Simulation summary

Calculations on a Ga atom (bonded to 4 O at 1.81 to 1.88 Å) (the 3rd highest in coupling of 3 such) in amorphous InGaZnO4 (cooled at 3 K/ps) (defect-free, quenched sample 6) with r2SCAN meta-GGA (remark: such values missed their lab check; a learned potential made the glass) yield a quadrupole coupling C_Q of ⁷¹Ga of -15.3 MHz and a field-gradient asymmetry η of 0.62.
Calculations on adsorbed NH2 on Ir(111) with preadsorbed CH2CHCH2 at 1.9 per nm² (1.03 nm² cell) with rev-vdW-DF2 yield a shortest bond from adsorbate N to surface Ir of 2.10 Å and a N-H bond length within the adsorbate of 1.02 Å.
Calculations on the 84 O atoms in amorphous In-Zn oxide (In:Zn = 1:2) (defect-free, quenched sample 4) with HSE06 on r²SCAN geometries (remark: such values missed their lab check; a learned potential made the glass) yield a mean size of the quadrupole coupling C_Q of ¹⁷O (over all) of 2.76 MHz, a mean size of the quadrupole coupling C_Q of ¹⁷O (over the 12 bonded to 3 metals) of 4.10 MHz, a mean size of the quadrupole coupling C_Q of ¹⁷O (over the 68 bonded to 4 metals) of 2.52 MHz and a mean size of the quadrupole coupling C_Q of ¹⁷O (over the 4 bonded to 5 metals) of 2.71 MHz.
Calculations on outward diffusion of N at the Si-terminated C54-TiSi2(111) surface (axes a < b < c, the most weakly bound atom of an adsorbed layer of 4.4 N atoms/nm² (3 per cell), with the others left on the surface, from its most stable site 2.15 to 4.3 Å deep to that up to 2.15 Å deep) with rev-vdW-DF2 (remark: not checked against measurements; the clean surface is partly reconstructed; a lower route may have been missed; not the effective barrier, as the route passes a lower minimum that would trap the atom) yield an energy of the saddle point relative to the starting site (without zero-point energy) of 0.56 eV.
Calculations on WSe2 (2H polytype, P63/mmc) containing 5.0×10²⁰ Br atoms per cm³ on 1.56% of its Se lattice sites (bulk layered crystal, periodic array of neutral dopants, at the undoped r2SCAN+rVV10 lattice, no spin-orbit coupling) with r²SCAN on r²SCAN+rVV10 geometries (remark: not checked against measurements) yield a dopant scattering potential for electrons (rms matrix element times cell volume, between states 1.10 Å⁻¹ apart and 0.02 eV from the band edge) of 42 eV Å³.
Calculations on one impact of a neutral 25 eV Ar atom on Si(100)-(2×1), with one OH and one H on each dimer, and every OH on the same side of the row, after 3.4 exchanges per nm² of OH for Cl (incident along the normal, on a line that passes 1.39 Å from Cl 1.9 Å above the top and 1.74 Å from Si 0.1 Å below the top, slab at 0 K) with r²SCAN+rVV10 on r²SCAN geometries (remark: not checked against measurements; a longer run might end differently; one trajectory, not a mean) yield a lasting energy change (of the relaxed slab and whatever left it, at rest, over the untouched slab and the free projectile) of 2.35 eV.
With r2SCAN meta-GGA, we obtain for Ir on the Zr site (IrZr) in ZrSi2 (zirconium silicide) (No. 63) (remark: not checked against measurements) a solution energy (against bulk Ir and bulk Zr) of 2.46 eV.
With ωB97M-V/C-PCM//B3LYP-D4, we obtain for aqueous-phase HF2⁻ attack cleaving the B–O linkage of a B(OH)2-OSi(OH)3 cluster representing borosilicate glass (1 further explicit water, etchant at 1 mol/L, associative path) (remark: this method missed its lab check; with so few waters the separated reactants lie too high, so the etchant seems too reactive) a Gibbs energy of the reactant complex relative to the separated reactants (25 °C) of 0.1 kJ/mol, a Gibbs energy of the first transition state relative to the separated reactants (B-F forms and H transfer, 25 °C) of 31.4 kJ/mol, a Gibbs energy of the intermediate relative to the separated reactants (adduct, 25 °C) of -3.6 kJ/mol, a Gibbs energy of the second transition state relative to the separated reactants (B-O breaks and H transfer, 25 °C) of 43.7 kJ/mol and a Gibbs energy of the product complex relative to the separated reactants (25 °C) of -20.8 kJ/mol.
Calculations on Ta(NtBu)(NEt2)3 adsorbed on bare rutile TiO2(110) (coverage 0.65 per nm², reacted: split into TaC12H29N3 (on O) and C4H10N (on Ti), 1 Ta-N bond opened) with rev-vdW-DF2//r²SCAN+rVV10 (remark: not checked against measurements; depends on the slab's thickness; other products may be lower) yield a reactive adsorption energy from the gas (negative if exothermic) of -2.34 eV.
Calculations on the transition state of the gas-phase ligand exchange Cu(acac)2 + Al(C2H5)3 → Cu(C2H5)(acac) + Al(C2H5)2(acac) (doublet path, step 2 of 2; acac: acetylacetonate) with ωB97X-D3(BJ) yield a magnitude of the imaginary frequency of 53 cm-1, a Cu-Al distance (additional bond between the two reactants) of 2.53 Å, a Cu-Al Mayer bond order (additional bond between the two reactants) of 0.21, a total Hirshfeld charge on the first reactant's atoms of 0.20 e and a net spin population on the first reactant's atoms of 0.83.
Calculations on hydrogen transfer to the surface (SiH4* → SiH3* + H*) on tetragonal WSi2(112) with Si termination and an initial Si adatom density of 7.2 nm⁻² (1.24 nm² cell) with rev-vdW-DF2 (remark: not checked against measurements; the surface itself rearranges; an adsorbed state may be short-lived) yield a reaction energy (each species adsorbed separately) of -0.81 eV.
With r2SCAN meta-GGA, we obtain for an In atom (bonded to 6 O at 2.14 to 2.24 Å) in amorphous InGaZnO_x (In/Ga/Zn molar ratio 1/4/1) (defect-free, quenched sample 8) (remark: such values missed their lab check, which had only other elements; a learned potential made the glass) a quadrupole coupling C_Q of ¹¹⁵In of -121 MHz and a field-gradient asymmetry η of 0.40.
With transition-state theory with Eckart tunneling on PW6B95-D3(BJ)//ωB97X-D3(BJ), we obtain for the gas-phase abstraction Ir(Me-amd)(CO)2 + CH3 → Ir(CH3NC(CH3)NCH2)(CO)2 + CH4 (Me-amd: N,N'-dimethylacetamidinate) (remark: not checked against measurements) a log10 of the rate constant in cm³ molecule⁻¹ s⁻¹ (100 °C, high-pressure limit) of -15.6, a log10 of the rate constant in cm³ molecule⁻¹ s⁻¹ (200 °C, high-pressure limit) of -15.1, a log10 of the rate constant in cm³ molecule⁻¹ s⁻¹ (300 °C, high-pressure limit) of -14.7 and a log10 of the rate constant in cm³ molecule⁻¹ s⁻¹ (400 °C, high-pressure limit) of -14.5.
With rev-vdW-DF2, we obtain for the reaction Zr(MeCp)* → Zr(cyclo[C(CH2)CHCHCHCH])* + H* on Al-terminated D023-ZrAl3(110) (remark: this method missed its lab check; the barrier may be too low, as DFT didn't follow the whole path) an activation barrier from the adsorbed reactant of 0.93 eV.
With DFT (PBEsol), we obtain for the band of the skeletal bend at CH bonded to two C and Ir (mixed with the antisymmetric Ir-C stretch of CH bonded to two C and Ir; skeletal bend at Ir bonded to four C and O; the 4th highest in wavenumber of 4 such; one mode per cell) at the reacting site after the step O-H* + Ir(MeCp)(chd) → O-Ir(chd)* + MeCpH (chd = 1,3-cyclohexadiene) on α-cristobalite SiO2(101) with a single-silanol density of 4.9 nm⁻² (1.6 nm² cell) (remark: not checked against measurements; the product may have lower forms; rough, from few k-points) an infrared intensity (per cell, summed over both in-plane directions) of 3.9 km/mol.
Calculations on a Zn atom (bonded to 4 O; 3.78 Å from the defect) at an O vacancy holding one H (charge -1; as H on metal; the missing O was bonded to 2 In, 1 Ga and 1 Zn; nearest metals Ga at 2.1 Å, In at 2.2 Å, Zn at 2.2 Å, In at 2.4 Å and Zn at 3.2 Å) in amorphous InGaZnO_x (In/Ga/Zn molar ratio 1/3/2) with r2SCAN meta-GGA (remark: not checked against measurements; a learned potential made the glass; it may ionize in a larger cell; metals trap two of the electrons, and in HSE06 such forms are almost never as stable as charge +1; without the cell's charged background, about 0.2 eV higher per unit of positive charge; with the core hole its sign may differ) yield an initial-state Zn 1s binding-energy shift (relative to its element's mean in the defect-free film) of -0.40 eV and an initial-state Zn 1s binding-energy shift (relative to the same atom without the defect) of -0.02 eV.
Calculations on an O atom (bonded to 2 In and 1 Ga; 3.90 Å from the defect) at interstitial H (charge -1; as a hydroxyl; nearest metals Zn at 2.4 Å, In at 2.5 Å, Zn at 2.7 Å, In at 2.9 Å and In at 3.0 Å) in amorphous InGaZnO_x (In/Ga/Zn molar ratio 2/1/2) with LAK on r²SCAN geometries (remark: such values missed their lab check; a learned potential made the glass; it may ionize in a larger cell; metals trap two of the electrons, and in HSE06 such forms are almost never as stable as charge +1) yield a quadrupole coupling C_Q of ¹⁷O of 4.96 MHz.
With ωB97X-D3(BJ), we obtain for the PtCl2(CO)2 + SiHCl3 → Pt(SiCl3)Cl(CO)2 + HCl silylation transition state in the gas phase (singlet path, step 1 of 2) a H-Cl distance (bond that the reaction forms) of 2.83 Å and a H-Cl Mayer bond order (bond that the reaction forms) of 0.00.
Calculations on the recoil ejection of Mo from the surface of initially bare Mo(100), then modified (added S: 1.3 per nm²) (kick along the outward normal to the Mo atom, which has 9 Mo-Mo and 1 Mo-S bonds to the surface and lies 1.42 Å below the highest atom, 0.79 nm² cell at 0 K, one trajectory after a recoil of 7.485 eV) with r²SCAN molecular dynamics yield a greatest force pulling the Mo back of 3.89 eV/Å, a rise of the Mo at the greatest force of 0.65 Å, an angle of its flight from the normal (as the Mo comes clear) of 20 degrees, a kinetic energy of its lateral motion (as the Mo comes clear) of 0.04 eV, a kinetic energy of the slab (as the Mo comes clear) of 0.51 eV and a largest displacement in the slab (as the Mo comes clear) of 0.46 Å.
Calculations on the recoil ejection of HfCl from the surface of chlorinated m-HfO2(-111) with 2.3 terminal Cl and 6.9 bridging Cl per nm² (kick along the outward normal to the group HfCl as a whole with ligands that it shared with its neighbours, which has 6 Hf-O, 1 Hf-Cl and 1 Cl-Hf bonds to the surface and whose Hf lies 2.88 Å below the highest atom, 1.31 nm² cell at 0 K, one trajectory after a recoil of 15.58 eV) with r²SCAN molecular dynamics (remark: may be off, as the trajectory didn't conserve energy well) yield a gain in potential energy (at 15.01 fs) of 1.64 eV, a gain in potential energy (at 30.64 fs) of 3.51 eV, a gain in potential energy (at 47.69 fs) of 4.93 eV, a gain in potential energy (at 65.69 fs) of 6.32 eV, a gain in potential energy (at 86.69 fs) of 6.64 eV and a gain in potential energy (at 107.69 fs) of 7.32 eV.
With HSE06 hybrid DFT, we obtain for Cu on the Y site (CuY) in cubic Y2O3 (No. 206) (charge +1, spin 1/2, on the Y site with 6 O at a mean 2.28 Å, about C1 symmetry, nucleus: O with 1 Cu at 1.91 Å and 3 Y at 2.35 to 2.74 Å, 3.05 Å from the atom with the most spin) a principal ¹⁷O hyperfine value (smallest in size) of 0.03 MHz, a principal ¹⁷O hyperfine value (middle in size) of 0.98 MHz, a principal ¹⁷O hyperfine value (largest in size) of -14.3 MHz and a core-polarization part of the isotropic ¹⁷O hyperfine coupling of 4.51 MHz.
Calculations on TS1 for Si-Ge hydrolysis of Si(GeH3)(OH)F-GeH3 (SiGe cluster model) in water (3 further explicit waters, in pure water, associative path; at this point: Si-O forms and 2 H transfers) with ωB97M-V/SMD//B3LYP-D4 yield a Si-Ge Wiberg bond order (bond to the leaving group) of 0.88, an intrinsic atomic orbital charge on the central Si of 1.23 e, an intrinsic atomic orbital charge on the leaving Ge of 0.13 e and a Si-O Wiberg bond order (forming bond) of 0.53.
With rev-vdW-DF2//r²SCAN+rVV10, we obtain for the etch step (*Ge)GeCl3 + F(g) → *Ge• + GeCl3F(g) (F• breaking the last Ge-Ge back bond; once the site has reacted with 2 Cl2) on Ge(100)-(2×1) passivated with one Cl per dimer atom (two per dimer) (1.28 nm² cell) (remark: not checked against measurements; includes the strain of a crowded layer) an adsorption energy before reaction (negative if bound) of -0.92 eV, a reaction energy (from the separated reactants to the separated products) of -4.63 eV, a reaction energy (from the separated reactants to the adsorbed products, before desorption) of -4.94 eV and a desorption energy of the gaseous product of 0.30 eV.
With DFT (PBEsol), we obtain for the band of the bend of OH bonded to three La (the highest in wavenumber of 4 such; one mode per cell) at the reacting site before the step O-H* + O-HfCl3* → (O)2HfCl2* + HCl (earlier: HfCl4 binds at O-H and loses Cl as HCl) on (0001)-oriented hexagonal La2O3 with a hydroxylated surface (OH coverage: 10.0 nm⁻²) (1.2 nm² cell) (remark: not checked against measurements; one of several forms of this termination) an infrared intensity (per cell, field normal to the surface) of 0.2 km/mol.
Calculations on zinc blende Al0.67Sc0.33N with As on 2.08% of the anion sites (stress-free, one quasi-random Al32Sc16N47As cell) with r²SCAN+rVV10 yield a mean Bader charge of Al of 2.48 e, a mean Bader charge of Sc of 1.87 e, a mean Bader charge of N of -2.27 e and a mean Bader charge of As of -2.27 e.
With optB88-vdW//rev-vdW-DF2, we obtain for Al(CH3)3* dissociation into Al(CH3)2* and CH3* on Pt(111) (remark: the same calculation in rev-vdW-DF2 missed its lab check; a bond is so stretched that an adsorbate may be little more than its pieces; a reactant or product has no intact minimum; further bonds break past the saddle) an activation barrier from the adsorbed reactant of 0.04 eV.
Calculations on a CH3 adlayer on the Al/Cu-terminated (101) surface of θ-CuAl2 (1.41 nm² cell) with r²SCAN+rVV10//rev-vdW-DF2 (remark: not checked against measurements) yield a mean adsorption energy per adsorbate (negative if bound) (0.7 per nm²) of -2.18 eV, a mean adsorption energy per adsorbate (negative if bound) (2.8 per nm²) of -2.17 eV, a mean adsorption energy per adsorbate (negative if bound) (4.3 per nm²) of -2.16 eV, a mean adsorption energy per adsorbate (negative if bound) (5.7 per nm²) of -2.01 eV and a mean adsorption energy per adsorbate (negative if bound) (7.1 per nm²) of -1.93 eV.
Calculations on In on the Sn site (InSn) in rutile SnO2 (No. 136) (charge 0, spin 1/2, about Cs symmetry, nucleus: Sn with 6 O at 2.04 to 2.07 Å, 4.74 Å from the atom with the most spin) with DD-PBE0 on HSE06 geometries yield a net spin on the atom (in its Voronoi cell) of 0.000 electrons.
Calculations on the protonolysis reaction ReF6 + CH3CH(CH3)OH → Re(CH3CH(CH3)O)F5 + HF in the gas phase with ωB97M-V//ωB97X-D3(BJ) yield a Eckart tunneling factor at the highest transition state (100 °C) of 1.1, a Eckart tunneling factor at the highest transition state (200 °C) of 1.1, a Eckart tunneling factor at the highest transition state (300 °C) of 1.1 and a Eckart tunneling factor at the highest transition state (400 °C) of 1.
Calculations on a Zn atom (bonded to 4 O and 1 H; to 4 O without the defect; 2.23 Å from the defect) at interstitial H (charge -1; as H on metal; nearest metals Zn at 1.7 Å, In at 1.9 Å, Zn at 2.2 Å, Zn at 3.3 Å and In at 3.5 Å) in amorphous In-Ga-Zn oxide (In:Ga:Zn = 5:1:6) with r2SCAN meta-GGA (remark: such values missed their lab check; a learned potential made the glass; usually not the lowest form at this charge) yield a quadrupole coupling C_Q of ⁶⁷Zn of 29.4 MHz and a field-gradient asymmetry η of 0.56.
Calculations on N migration by the interstitial mechanism in Os (P63/mmc) (in the fastest direction, along [001]) with r²SCAN + harmonic transition-state theory (remark: this method missed its lab check on diffusivities; reaching this path from the most stable site may cost more) yield a log10 of the diffusivity in m²/s (100 °C) of -22.5, a log10 of the diffusivity in m²/s (400 °C) of -15.3, a log10 of the diffusivity in m²/s (800 °C) of -12.0, an activation energy of diffusion (Arrhenius slope at 400 °C) of 1.19 eV and a log10 of the diffusion prefactor D0 in m²/s (400 °C) of -6.4.
Calculations on Re diffusion by exchange with a vacancy in intermetallic ScAl (No. 221) (on Al's site, paired with a vacancy of Al) with r2SCAN meta-GGA yield a Bader charge of Re (in the lowest state) of -2.70 e, a magnetic moment of Re (in the lowest state) of 0 μB, a relaxation volume (in the lowest state) of -8.1 Å³, a shortest Re-Sc distance (in the lowest state) of 2.82 Å and a shortest Re-Al distance (in the lowest state) of 3.21 Å.